formula & space group & case & theory & remark & result \\
\hline
Fe3Pb2 & R-3m & - & MS0 & - & net spin moment 1.41 μB per atom \\
SiSeS & P$\bar{4}$m2 & constrained to the GeSeS lattice & r2SCAN+D3(BJ) & doubtful: a control may not isolate what it is meant to, or may not be quite as described & Voigt–Reuss–Hill shear modulus 19.96 GPa; Hill-averaged Young's modulus 47.72 GPa; elastic stiffness c11 137.5 GPa; elastic stiffness c12 -10.75 GPa; elastic stiffness c13 7.14 GPa; elastic stiffness c44 11.50 GPa \\
InGa$_4$AlP$_6$ & Pmm2 & - & HSEsol & - & theoretical band gap 2.12 eV \\
post-perovskite MgGeO3 & Cmcm & +1% biaxial strain in the (100) plane & PET-OMAD-S (machine-learned potential) & - & ΔE vs. the undeformed cell 2.499 meV atom⁻¹; ⟨σ$_∥$⟩ (tension positive) 4.225 GPa \\